Within DFT (r2SCAN), Fe₃ZnN [R-3m] is found to have a formation energy of -0.06 eV/atom. Cr₂P [P-62m] was studied in DFT (r2SCAN), where its formation energy equals -0.41 eV/atom. Within DFT (PBE), Sc₂V₃C₅ [C2/m] is found to have a formation energy of -0.40 eV/atom. Within DFT (r2SCAN), Be₂PF [R-3m] is found to have a formation energy of -1.38 eV/atom. Within r2SCAN+U, Ba2FeO4 [Cmce] is found to have a formation energy of -2.44 eV/atom. KFe2F6 [Cmmm] was studied in DFT (r2SCAN), where its formation energy equals -2.70 eV/atom. Within DFT (PBE), Sc₃Ni₄Si₂B₂ [Immm] is found to have a formation energy of -0.65 eV/atom. Within r2SCAN+U, CsAgTiF₇ [Cmcm] is found to have a formation energy of -2.86 eV/atom. Within DFT (PBE), Mg₂VNi₃Sb₃ [P3m1] is found to have a formation energy of -0.33 eV/atom. ZnSeO₃·H₂O [P2₁/c] was studied in r2SCAN+rVV10, where its formation energy equals -1.17 eV/atom. Experimentally, it has a formation enthalpy of -931.01 kJ/mol for ZnSeO3(H2O) (single crystal, 298 K, solution calorimetry). Within DFT (r2SCAN), Li₂CuGaP₂ [I-42d] is found to have a formation energy of -0.56 eV/atom. Within r2SCAN+rVV10, TiTaS [P4/nmm] is found to have a formation energy of -1.05 eV/atom. Within DFT (r2SCAN), Pd₆Al₂Si [P-62m] is found to have a formation energy of -0.76 eV/atom. AgS2 [Pa-3] was studied in DFT (PBE), where its formation energy equals -0.01 eV/atom. Within r2SCAN+rVV10, Ca₃Y₂Te₆ [R-3m] is found to have a formation energy of -1.78 eV/atom. ordered Na₀.₂₅Li₀.₇₅Cl [Pm-3m] was studied in r2SCAN0, where its formation energy equals -2.08 eV/atom. EuTi₂As₂ [I4/mmm] was studied in DFT (PBE), where its formation energy equals -0.94 eV/atom. LiCaVO₄ [Cmcm] was studied in DFT (r2SCAN), where its formation energy equals -2.88 eV/atom. ZrTi₈ [P6/mmm] was studied in DFT (r2SCAN), where its formation energy equals 0.02 eV/atom. Within r2SCAN+U, MnAuF₆ [P-1] is found to have a formation energy of -1.95 eV/atom. LaSbOSe₂ [P2/c] was studied in DFT (r2SCAN), where its formation energy equals -1.87 eV/atom. VFe3Ni4 [I4/mmm] was studied in r2SCAN+rVV10, where its formation energy equals -0.12 eV/atom. Li₆BeMoO₆F₂ [Fm-3m] was studied in DFT (r2SCAN), where its formation energy equals -2.42 eV/atom. Within DFT (r2SCAN), NaMo₂OF₅ [C2] is found to have a formation energy of -2.42 eV/atom.